DFT results

Within PBEsol ΔSCF on r2SCAN geometries, a fluorine atom occupying an oxygen lattice site paired with an oxygen antisite on the nitrogen site in sinoite (Si2N2O) (charge 0, atom: F with 1 Si at 1.64 Å, part of the defect) (remark: such values missed their lab check, which had only other elements) is found to have a F 1s XPS chemical shift vs. F on the O site (q = +1) of -3.57 eV.

Within transition-state theory on HSE06-D3(BJ)//r2SCAN+rVV10, tricarbonyl(trimethylenemethane)ruthenium adsorbed on a full inhibitor layer of ethanol (bound by EtOH + OH* → C2H5O* + H2O; 5.4 per nm²) on amorphous Al2O3 with 7.2×10¹⁴ OH/cm² (1.11 nm² periodic slab model) (remark: not checked against measurements; one patch of a glass that a learned potential made; the slab has a lower form; with estimated vibrations) is found to have a log10 of the rate coefficient for molecular desorption in s⁻¹ at 150 °C of 12.4.